A two-dimensional crystal of ordered MoSe₁.₇₅S₀.₂₅ in R3m, rhombohedral (2 layers thick) was studied in PBE+D3(BJ) (remark: doubtful), where its E_vac − E_CBM equals 3.8 eV.